Computed values

- Pt(CH2CHCH2)2 adsorbed on Pt(111): detailed balance with unit sticking on rev-vdW-DF2 (remark: this method missed its lab check on binding energies) log10 of the desorption rate constant in s⁻¹ at 200 °C -15.5, log10 of the desorption rate constant in s⁻¹ at 300 °C -9.6, log10 of the desorption rate constant in s⁻¹ at 400 °C -5.4
- pristine Ru(0001), O atom (bonded to H and C, and to Ru of the surface) of intact adsorbed tBuOH, adsorbed at a surface density of 0.99 × 10¹⁴ per cm²: r²SCAN ΔSCF on r²SCAN+rVV10 geometries (remark: not checked against measurements) core-level O 1s binding-energy shift (relative to O bonded to H and C in gaseous tBuOH, after adding the adsorbate-free surface's work function) -0.48 eV, initial-state part of the O 1s shift (relative to O bonded to H and C in gaseous tBuOH, after adding the adsorbate-free surface's work function) 2.59 eV, final-state (screening) part of the O 1s shift (relative to O bonded to H and C in gaseous tBuOH, after adding the adsorbate-free surface's work function) -3.07 eV
- monoclinic hafnium dioxide [#14], Sc–Li complex (Sc_Hf–Li_i), charge 0, atom: O with 2 Hf at 2.05 to 2.12 Å, 1 Li at 2.09 Å and 1 Sc at 2.12 Å, 2.1 Å from the defect: HSE06 ΔSCF on r²SCAN geometries (remark: such values missed their lab check) O 1s core-level shift relative to the same site in the perfect crystal -0.23 eV, O 1s binding energy minus its site-averaged value in the defect-free lattice -0.49 eV
- vacant O site with 2 N occupying 2 adjacent O sites, near the amorphous Al2O3/amorphous InGaZnO4 interface, in the amorphous InGaZnO4, 6.4 Å away from interface 1: DFT (r2SCAN) (remark: one site in one model; shallow levels aren't counted; a nearby site is lower; a lower state of another sort isn't counted; includes a wider rearrangement of the stack; a more oxidized form may be more stable) stable charge state at the VBM of amorphous InGaZnO4 6 e
- GaAlSb2 [#115], Bi on the Al site, atomically ordered alloy: DD-RSH-CAM (remark: a charge may not be stable) most positive thermodynamically stable charge state 2 e
- In2O3 with an amorphous structure, In atom (bonded to 6 O; 3.12 Å from the defect) at interstitial H (charge -1; as H on metal; nearest metals In at 1.9 Å, In at 2.7 Å, In at 2.9 Å, In at 3.1 Å and In at 3.2 Å): DFT (r2SCAN) (remark: such values missed their lab check, which had only other elements; a learned potential made the glass; usually not the lowest form at this charge) nuclear quadrupole interaction constant C_Q(¹¹⁵In) -244 MHz, η_Q 0.61
- gaseous Pd(PF3), name: (trifluorophosphine)palladium: G0W0@ωB97X-D3(BJ)//ωB97X-D3(BJ) (remark: not checked against measurements) ionisation energy of occupied level 1, counted from the highest, degenerate levels grouped 8.6 eV, ionisation energy of occupied level 2, counted from the highest, degenerate levels grouped 9.3 eV, ionisation energy of occupied level 3, counted from the highest, degenerate levels grouped 10.0 eV, ionisation energy of occupied level 4, counted from the highest, degenerate levels grouped 13.6 eV, ionisation energy of occupied level 5, counted from the highest, degenerate levels grouped 15.4 eV, ionisation energy of occupied level 6, counted from the highest, degenerate levels grouped 15.8 eV
- the reaction cyclo[CCHCHCHCH]* → cyclo[CCCHCHCH]* + H* on Sc/Si-terminated ScSi(010) (axes c < a < b): RPBE//rev-vdW-DF2 activation energy from the adsorbed reactant 1.56 eV